Formula & Symmetry & Theory & Bulk modulus [GPa] \\
\hline
Ca2AgIn & Fm-3m & SevenNet-0 (machine-learned potential) & 37 \\
Y₂AuZnSi₂ & P-6m2 & r²SCAN & 97 \\
CsKSe & R-3m & GGA-PBEsol & 15 \\
In₆AlAsSb₆ & Imm2 & GGA-PBEsol & 45 \\
Y₄GeO₈ & C2/m & GGA-PBEsol & 137 \\
Hf3NbCN3 & Pm-3m & SevenNet-l3i5 (machine-learned potential) & 271 \\
TiTa₃V₂N₆ & R32 & GGA-PBEsol & 339 \\
Mg₃ZnSi₂O₈ & P-3m1 & PET-OMat-S+D3(BJ) (machine-learned potential) & 126 \\